Computed values

Formula; Space group; Case; Method; Remark; Result; measured
FeTe; Fm-3m; -; r2SCAN+SOC; not the ground state; "DOS near EF (about ±0.2 eV) 2.351 states/eV per atom; largest local magnetic moment (spin contribution) 3.328 μB; maximum absolute local orbital moment 0.166 μB"; FeTe (P4/nmm): ordered moment 2 μB (for Fe, approximate, slightly off-stoichiometric)
Pb4CdSTe4; R-3m, no. 166; biaxial ε∥ = -0.8%, (0001) plane; HSE06; -; "lattice constant a 4.432 Å; c 55.07 Å; volumetric mass density 7.888 g/cm³; average nearest-neighbor distance ⟨dNN⟩ 3.109 Å; minimum first-shell distance around Te 3.052 Å; largest Te–ligand distance in the first coordination shell 3.242 Å"; -
Li2ThSnSe4; P2/m; -; r2SCAN; -; lowest Γ-point phonon frequency excluding acoustic modes (imaginary reported as negative) 21.05 cm-1; -
sodium hafnium arsenide Na2HfAs2; P-3m1, no. 164; -; M06-SX; -; calculated smallest direct gap 0.983 eV; -
Cd4Se3O; P-43m, no. 215; -; PBEsol+D3; -; ΔEf -0.61 eV/atom; -
PbGe8Si3; P3m1; -; WC; -; atomic volume 23.4 A^3/atom; -
calcium indium lead bromide CaIn2PbBr6; R3, no. 146; uniaxial ε_[0001] = +3%, ε⊥ = 0; r2SCAN+SOC; -; "E_strain 1.774 meV/atom; stress along the uniaxial loading direction (positive for tension) 0.505 GPa"; -
Ga3AsBi2; I-4m2, no. 119; -; optB88-vdW; -; DOS near EF (about ±0.2 eV) 0.108 states/eV per atom; -